| compound | case | theory | remark | result |
|---|---|---|---|---|
| H-terminated Si0.5Ge0.5(100)-(2×1) with one H per dimer atom | etch step (*Si)2Ge(OH)2 + H2O(g) → (*Si)Ge(OH)3 + *SiH (H2O breaking the Ge-Si back bond; once the site has reacted with 1 H2O), at the Ge that starts bonded to O at 1.79, O at 1.80, Si at 2.40 and Si at 2.41 Å, whose 2.41 Å bond breaks, 1.22 nm² cell | transition-state theory on HSE06-D3(BJ)//r2SCAN+rVV10 | r2SCAN+rVV10 missed its lab check on barriers; one random arrangement of the alloy | log₁₀ of the barrier-crossing rate (s⁻¹ per free site) from the gas phase at 25 °C and 1 Torr -19.7; log₁₀ of the barrier-crossing rate (s⁻¹ per free site) from the gas phase at 250 °C and 1 Torr -10.5; log₁₀ of the barrier-crossing rate (s⁻¹ per free site) from the gas phase at 600 °C and 1 Torr -5.5; log10 of the rate constant in s⁻¹ for passage from the adsorbed state through the TS at 25 °C -16.0; log10 of the rate constant in s⁻¹ for passage from the adsorbed state through the TS at 250 °C -4.0; log10 of the rate constant in s⁻¹ for passage from the adsorbed state through the TS at 600 °C 2.4 |
| Si(111), with one H on each top Si atom | etch step (*Si)GeH3 + HCl(g) → *SiH + GeH3Cl(g) (HCl breaking the last Ge-Si back bond), 1.15 nm² cell | transition-state theory on HSE06-D3(BJ)//r2SCAN+rVV10 | r2SCAN+rVV10 missed its lab check on barriers | log10 r (r in s⁻¹ per free site) from the gas phase at 1 Torr, 25 °C -22.7; log10 r (r in s⁻¹ per free site) from the gas phase at 1 Torr, 250 °C -11.9; log10 r (r in s⁻¹ per free site) from the gas phase at 1 Torr, 600 °C -6.1; lg(k/s⁻¹) at 25 °C, reactant already adsorbed -16.4; lg(k/s⁻¹) at 250 °C, reactant already adsorbed -4.6 |
| α-cristobalite SiO2(101) slab with a surface concentration of 4.9 F atoms per nm² | ligand transfer F* + AlCl2(CH3) → Cl* + AlFCl(CH3), which hands Cl to a top Si atom (originally bonded to 3 O and 1 F), 1.63 nm² cell | transition-state theory on HSE06-D3(BJ)//r2SCAN+rVV10 | r2SCAN+rVV10 missed its lab check on barriers; a higher saddle may lie on the way; the products lie above the transition state | log10 r (r in s⁻¹ per free site) from the gas phase at 1 Torr, 150 °C -3.3; log10 r (r in s⁻¹ per free site) from the gas phase at 1 Torr, 250 °C -2.7; log10 r (r in s⁻¹ per free site) from the gas phase at 1 Torr, 350 °C -2.2; lg(k/s⁻¹) at 150 °C, reactant already adsorbed 1.4; lg(k/s⁻¹) at 250 °C, reactant already adsorbed 3.4; lg(k/s⁻¹) at 350 °C, reactant already adsorbed 4.7 |
| Ge(100)-(2×1), with one Cl on each dimer atom | etch step (*Ge)2(*GeCl)GeCl + HF(g) → (*Ge)2GeClF + *GeHCl (HF breaking the Ge-Ge dimer bond), 1.28 nm² cell | transition-state theory on HSE06-D3(BJ)//r2SCAN+rVV10 | r2SCAN+rVV10 missed its lab check on barriers | log₁₀ of the barrier-crossing rate (s⁻¹ per free site) from the gas phase at 25 °C and 1 Torr -20.2; log₁₀ of the barrier-crossing rate (s⁻¹ per free site) from the gas phase at 250 °C and 1 Torr -10.2; log₁₀ of the barrier-crossing rate (s⁻¹ per free site) from the gas phase at 600 °C and 1 Torr -4.8; log10 of the rate constant in s⁻¹ for passage from the adsorbed state through the TS at 25 °C -12.6 |
| beta-Si3N4 (0001) surface, 6.0 NH2/nm² + 6.0 NH/nm² | reaction N-W(NtBu)2(NMe2)* + NH3 → N-W(NtBu)2(NH2)* + HNMe2 (co-reactant's ligand exchange; following N-H* + W(NtBu)2(NMe2)2 → N-W(NtBu)2(NMe2)* + HNMe2; the grafted W is bonded to one NH of the surface), 1.50 nm² cell | transition-state theory on r2SCAN+rVV10 | this method missed its lab check on barriers | log10 r (r in s⁻¹ per free site), from the gas phase at 1 Torr and 100 °C -8.0; log10 r (r in s⁻¹ per free site), from the gas phase at 1 Torr and 200 °C -6.1; log10 r (r in s⁻¹ per free site), from the gas phase at 1 Torr and 300 °C -4.8; log10 r (r in s⁻¹ per free site), from the gas phase at 1 Torr and 400 °C -3.9; common logarithm of the rate constant in s⁻¹ for the adsorbed reactant to cross the barrier at 100 °C -0.1; common logarithm of the rate constant in s⁻¹ for the adsorbed reactant to cross the barrier at 200 °C 2.6 |